Computed values

Compound, Symmetry, System, Functional, Remark, Result
Ru, P63/mmc, "cleavage through a sheet of Ga on Ru sites in the (0001) plane, 3.95 Ga per nm² or 1 per 4 primitive cells of the plane, neutral cell, cut between atomic planes 2.13 Å apart", r²SCAN, this method missed its lab check; r2SCAN probably overstates the clean faces' magnetism, segregation energy per Ga atom from the bulk to the relaxed fracture surface (negative for an embrittler) -1.34 eV; relative change in relaxed cleavage energy compared with the pristine crystal -14.8 %
OH-terminated amorphous HfO2 (6.7 OH nm⁻²), -, "C atom (in a molecule with no bond to the surface; bonded to 2 C; one of 2 alike) of intact adsorbed 3-hexyne, adsorbed at a surface density of 0.84 × 10¹⁴ per cm²", r2SCAN+rVV10, "one small patch, and a learned potential made the glass", shortest C–C bond length 1.21 angstrom; largest bonded C–C distance 1.45 angstrom; height relative to the topmost heavy atom of the surface before adsorption -0.8 angstrom